[r2SCAN+rVV10] orthorhombic ZnFeAuSe₃ (Pca2₁): theoretical density = 6.50 g cm⁻³, energy relative to competing phases = 107 meV atom⁻¹, cohesive energy = 3.43 eV atom⁻¹